Simulation summary

*CNC(CH3)NCHO + *O → *CNC(CH3)NCO + *OH on Ir(111) by rev-vdW-DF2 => C-H distance in the transition state (breaking bond) 1.56 Å, H-O distance in the transition state (forming bond) 1.06 Å, magnitude of the transition state's imaginary frequency (rigid slab) 533 cm-1, net Bader charge on the adsorbate in the transition state -0.96 e, zero-point correction to the forward barrier -0.19 eV
*CH3C(O)O + *O → *CH2C(O)O + *OH on Mo(111) by rev-vdW-DF2 => C-H distance in the transition state (breaking bond) 1.45 Å, H-O distance in the transition state (forming bond) 1.19 Å, magnitude of the transition state's imaginary frequency (rigid slab) 1139 cm-1, net Bader charge on the adsorbate in the transition state -1.82 e, zero-point correction to the forward barrier -0.13 eV
reaction Ru(MeCp)* → Ru(cyclo[C(CH2)CHCHCHCH])* + H* on Ru(0001) by rev-vdW-DF2 => C-H distance in the transition state (breaking bond) 1.58 Å, magnitude of the transition state's imaginary frequency (rigid slab) 952 cm-1, net Bader charge on the adsorbate in the transition state -0.04 e, zero-point correction to the forward barrier -0.18 eV
CH3CCH3_ads → CH3CCH2_ads + H_ads on silicon-terminated NiSi2(111) by rev-vdW-DF2 => C-H distance in the transition state (breaking bond) 1.50 Å, magnitude of the transition state's imaginary frequency (rigid slab) 1008 cm-1, net Bader charge on the adsorbate in the transition state -0.90 e, zero-point correction to the forward barrier -0.17 eV
the reaction Rh(CH2CHCH2)(CO)2* → Rh(CH2CHCH)(CO)2* + H* on Rh(211) by rev-vdW-DF2 => C-H distance in the transition state (breaking bond) 1.64 Å, magnitude of the transition state's imaginary frequency (rigid slab) 792 cm-1, net Bader charge on the adsorbate in the transition state -0.36 e, zero-point correction to the forward barrier -0.11 eV
elementary step CH3C(C)CH2* → CH3C(C)CH* + H* at the Al/Ni-terminated (110) surface of NiAl by rev-vdW-DF2 => C-H distance in the transition state (breaking bond) 1.79 Å, magnitude of the transition state's imaginary frequency (rigid slab) 732 cm-1, net Bader charge on the adsorbate in the transition state -2.05 e, zero-point correction to the forward barrier -0.15 eV
the reaction HCN* → CN* + H* on Cu(111) by rev-vdW-DF2 => C-H distance in the transition state (breaking bond) 1.51 Å, magnitude of the transition state's imaginary frequency (rigid slab) 956 cm-1, net Bader charge on the adsorbate in the transition state -0.53 e, zero-point correction to the forward barrier -0.17 eV